With N12, we obtain for a neutral Se-on-S antisite (next to 1 Mo and 2 Ta) in TaMoS2Se2 (Pmc21) (24-atom cell) a density of states within about 0.4 eV of the Fermi level of 0.492 states/eV per atom.

With PBEsol, we obtain for La6PdIn2 intermetallic (P-62m, hexagonal) a density of states within about 0.4 eV of the Fermi level of 1.228 states/eV per atom.